First-principles data

Si_C–Si_C in 4H-SiC (4H polytype, charge 0, Cs symmetry, atom: the defect's Si, with 4 Si as neighbours) was studied in DFT-r2SCAN, where its largest wavenumber from the one-atom partial Hessian (rest of the lattice frozen) equals 539 cm^-1, its Einstein-oscillator wavenumber ν̃_E for one atom vibrating along its second-stiffest axis in an otherwise rigid lattice equals 519 cm^-1 and its Einstein wavenumber along the softest principal axis (all other atoms fixed) equals 485 cm^-1.